With DFT-r2SCAN, we obtain for PtSn₃Y (space group Cmmm) a colour CIELAB (L*) of 79, a colour CIELAB (a*) of -1, a colour CIELAB (b*) of 2 and a colour CIELAB (C*) of 2.
With DFT-r2SCAN, we obtain for Ge₄La₃Pd₄ (space group Immm) a colour CIELAB (L*) of 68, a colour CIELAB (a*) of 3, a colour CIELAB (b*) of 0.00 and a colour CIELAB (C*) of 3.